According to B3LYP-D4/C-PCM with no outer waters, the aqueous [Ir(NH3)2(H2O)4]³⁺ ion (singlet with an octahedral ligand arrangement) has a maximum harmonic vibrational wavenumber of 3774 cm^-1.
According to B3LYP-D4/C-PCM with no outer waters, [Cu(HSO4)(H2O)3](aq) (distorted seesaw, singlet, ligand bound by 1 sulfuryl O, protonated at sulfuryl O; ligand, in any protonation state: sulfate) has a maximum harmonic vibrational wavenumber of 3828 cm^-1.
According to B3LYP-D4/C-PCM with no outer waters, aqueous [Co(C2HO4)(H2O)5]⁺ (octahedral, quartet, ligand bound by 1 carboxyl O, protonated at carboxyl O; ligand, in any protonation state: oxalate) has a maximum harmonic vibrational wavenumber of 3827 cm^-1.
According to B3LYP-D4/C-PCM with no outer waters, aqueous-phase [Ga(C3H5O3)(H2O)4]2+ (octahedral, singlet, ligand bound by 1 alcohol OH and 1 carboxyl O, protonated at coordinated alcohol O; ligand, in any protonation state: L-lactate) has a maximum harmonic vibrational wavenumber of 3789 cm^-1.